Calculated properties

* WMoS4 (space group C2/m): PBE+D3(BJ) minimum distance from S to its nearest neighbors 2.399 Å, distance from sulfur to the furthest atom in its first coordination sphere 2.406 Å
* Ge2Sn2S3Se (space group Pm): PBEsol minimum distance from S to its nearest neighbors 2.498 Å, distance from sulfur to the furthest atom in its first coordination sphere 3.112 Å
* Pb4S2SeTe (space group Pm): rev-vdW-DF2 minimum distance from S to its nearest neighbors 2.867 Å, distance from sulfur to the furthest atom in its first coordination sphere 3.277 Å
* NiPS3 (space group C2/m): PBE+D3(BJ) (remark: not the ground state) minimum distance from S to its nearest neighbors 2.046 Å, distance from sulfur to the furthest atom in its first coordination sphere 2.050 Å
* CrNaTeS4 (space group P2/m): PBE minimum distance from S to its nearest neighbors 2.436 Å, distance from sulfur to the furthest atom in its first coordination sphere 2.975 Å
* Rb2GeS3 (space group C2/m): PBE minimum distance from S to its nearest neighbors 2.187 Å, distance from sulfur to the furthest atom in its first coordination sphere 2.321 Å
* PtHfS4 (space group P2/m): PBE+D3(BJ) minimum distance from S to its nearest neighbors 2.415 Å, distance from sulfur to the furthest atom in its first coordination sphere 2.536 Å
* GeSb2STe3, free-standing 2D crystal, -3% in-plane uniaxial strain perpendicular to the shortest lattice vector: r2SCAN (remark: doubtful) minimum distance from S to its nearest neighbors 2.571 Å, distance from sulfur to the furthest atom in its first coordination sphere 2.757 Å
* Hg2SSe (space group Cm): PBEsol minimum distance from S to its nearest neighbors 2.553 Å, distance from sulfur to the furthest atom in its first coordination sphere 2.584 Å
* Mo4SSe7 (space group Pm): r²SCAN+D3(BJ) minimum distance from S to its nearest neighbors 2.404 Å, distance from sulfur to the furthest atom in its first coordination sphere 2.413 Å
* ZnMg5S6 (space group C2/m): r2SCAN minimum distance from S to its nearest neighbors 2.555 Å, distance from sulfur to the furthest atom in its first coordination sphere 2.611 Å
* Zn5CdS6 (space group Cm): PBE minimum distance from S to its nearest neighbors 2.331 Å, distance from sulfur to the furthest atom in its first coordination sphere 2.540 Å